Relaxed structures from a DFT study of the aqueous cleavage of the Si-Ge bond of SiH(OH)2-GeH3 (a cluster model of SiGe) by HF with H3O⁺; 3 further explicit waters, its parts already together

They can include metastable forms and fragments. Learned potentials proposed many of the starting structures.

The reactants' complex (1 F, 1 Ge, 16 H, 6 O and 1 Si atoms, charge +1, singlet), relaxed in B3LYP-D4 in a continuum of water:
25
pbc="F F F"
O -0.645 -1.27 -1.435
Si -1.772 -0.76 -0.296
O -1.439 0.835 -0.063
Ge -1.521 -2.008 1.73
F 1.637 1.932 -2.271
O 2.249 -0.32 1.221
O 1.799 -0.413 -1.325
O -0.615 2.547 -1.929
O 0.214 1.475 1.859
H -0.735 -2.148 -1.842
H -3.113 -0.862 -0.913
H 0.854 -0.78 -1.398
H -0.031 -2.102 2.114
H -2.065 -3.439 1.547
H -2.286 -1.337 2.888
H 0.592 2.225 -2.137
H 3.167 -0.137 1.483
H 0.98 0.87 1.735
H 2.027 -1.175 1.628
H 1.78 0.53 -1.696
H 2.023 -0.368 -0.33
H -1.136 2.442 -2.743
H -0.997 1.903 -1.264
H -0.137 1.265 2.738
H -0.829 1.094 0.7

The products' complex (1 F, 1 Ge, 16 H, 6 O and 1 Si atoms, charge +1, singlet), relaxed in B3LYP-D4 in a continuum of water:
25
pbc="F F F"
O -1.757 -1.235 -2.096
Si -1.588 0.373 -2.183
O -0.052 0.814 -1.848
Ge -1.17 0.336 2.303
F -2.545 1.104 -1.101
O 1.637 -0.901 -0.874
O 2.369 0.578 1.117
O -0.163 -2.699 -0.371
O 0.747 2.553 -0.105
H -1.244 -1.782 -1.453
H -2.043 0.819 -3.501
H 0.179 1.565 -1.202
H -2.361 -0.286 3.053
H -1.489 1.801 1.957
H 0.08 0.285 3.201
H 1.033 -1.667 -0.592
H 1.02 -0.248 -1.349
H 0.04 2.796 0.513
H -0.903 -0.452 1.015
H 2.044 0.311 1.993
H 1.961 -0.405 -0.043
H -0.483 -2.717 0.546
H 0.017 -3.624 -0.61
H 1.343 1.966 0.412
H 3.326 0.713 1.22

An intermediate (1 F, 1 Ge, 16 H, 6 O and 1 Si atoms, charge +1, singlet), relaxed in B3LYP-D4 in a continuum of water:
25
pbc="F F F"
O -0.316 -1.12 -1.397
Si 1.201 -0.412 -1.676
O 1.034 0.355 0.2
Ge 1.269 1.855 -2.438
F 1.381 -1.127 -3.209
O 1.065 -1.535 2.133
O -1.67 -1.791 2.284
O -1.146 1.963 0.697
O -2.172 -0.409 0.223
H -0.648 -1.652 -2.138
H 2.361 -1.102 -1.079
H 0.293 0.973 0.415
H 1.262 1.948 -3.98
H 0.059 2.662 -1.915
H 2.541 2.572 -1.933
H 1.494 -2.353 1.83
H 1.543 -1.284 2.94
H -2.014 -0.961 1.092
H 1.065 -0.322 0.929
H -2.01 -1.408 3.109
H -0.685 -1.735 2.347
H -1.248 2.653 0.02
H -1.279 2.404 1.552
H -1.454 -0.716 -0.443
H -1.927 0.543 0.436

The reactants' complex (1 F, 1 Ge, 16 H, 6 O and 1 Si atoms, charge +1, singlet), relaxed in B3LYP-D4 in a continuum of water:
25
pbc="F F F"
O -0.553 -0.771 -1.085
Si 0.31 -0.867 0.3
O -0.811 -1.034 1.607
Ge 1.566 1.093 0.837
F 2.621 -0.808 -1.586
O -1.949 -3.185 2.21
O -1.989 0.924 2.647
O -0.567 1.607 -2.385
O 1.831 0.697 -3.344
H -0.634 0.1 -1.549
H 0.983 -2.175 0.358
H -1.277 -1.943 1.845
H 1.718 1.992 -0.401
H 0.845 1.891 1.943
H 2.962 0.695 1.351
H 2.311 -0.181 -2.305
H -1.341 -3.806 2.646
H 0.979 1.107 -3.052
H -2.282 -3.66 1.429
H -2.708 1.263 2.087
H -1.349 1.654 2.71
H -1.286 1.81 -3.005
H -0.503 2.379 -1.798
H 2.443 1.436 -3.488
H -1.321 -0.22 2.028

An intermediate (1 F, 1 Ge, 16 H, 6 O and 1 Si atoms, charge +1, singlet), relaxed in B3LYP-D4 in a continuum of water:
25
pbc="F F F"
O -2.489 0.283 0.512
Si -1.746 1.281 -0.68
O -0.24 2.021 -0.352
Ge -0.61 -0.706 -1.664
F -2.551 2.65 0.026
O 1.062 -1.094 2.091
O 3.106 -0.102 -1.503
O -1.481 -1.589 1.778
O 1.863 0.891 0.509
H -3.118 0.746 1.091
H -2.453 1.552 -1.964
H 1.009 1.351 0.153
H 0.245 -1.68 -0.796
H 0.37 -0.322 -2.823
H -1.626 -1.657 -2.374
H -0.487 -1.409 1.899
H 1.26 -0.895 3.023
H 1.578 0.135 1.105
H -0.305 2.919 0.015
H 3.707 0.535 -1.923
H 2.439 -0.307 -2.183
H -1.567 -2.411 1.262
H -1.911 -0.791 1.208
H 2.37 0.497 -0.294
H 1.577 -1.895 1.886

An intermediate (1 F, 1 Ge, 16 H, 6 O and 1 Si atoms, charge +1, singlet), relaxed in B3LYP-D4 in a continuum of water:
25
pbc="F F F"
O 0.327 -0.685 2.392
Si 1.276 0.658 2.345
O 1.657 0.938 0.791
Ge -0.518 2.021 -1.256
F 0.408 1.898 2.899
O -1.068 -1.719 0.394
O 0.312 -1.397 -1.835
O -3.112 -0.27 0.068
O 2.58 -0.813 -0.828
H 0.061 -1.081 3.239
H 2.464 0.526 3.189
H 2.296 -0.093 -0.15
H -2.065 2.04 -0.846
H -0.581 3.329 -2.153
H -0.721 0.996 -2.475
H -0.518 -1.339 1.143
H -0.532 -1.647 -0.457
H 3.187 -0.405 -1.473
H 0.946 1.379 0.146
H 0.236 -2.08 -2.523
H -0.061 -0.568 -2.214
H -3.571 -0.078 0.902
H -2.803 0.601 -0.264
H 1.716 -1.091 -1.32
H -1.916 -1.12 0.283
